Formula	System	Functional	Remark	Base-10 logarithm of the forward reaction rate constant (s⁻¹) from the adsorbed complex at 100 °C	Base-10 logarithm of the forward reaction rate constant (s⁻¹) from the adsorbed complex at 200 °C	Base-10 logarithm of the forward reaction rate constant (s⁻¹) from the adsorbed complex at 300 °C	Base-10 logarithm of the forward reaction rate constant (s⁻¹) from the adsorbed complex at 400 °C
α-cristobalite SiO2(101) with 4.9 single silanols per nm²	reaction O-H* + Al(iBu)3 → O-Al(iBu)2* + isobutane (first ligand exchange), 1.63 nm² cell	transition-state theory on rev-vdW-DF2//r2SCAN+rVV10	r2SCAN+rVV10 missed its lab check on barriers	7.4	8.6	9.3	9.9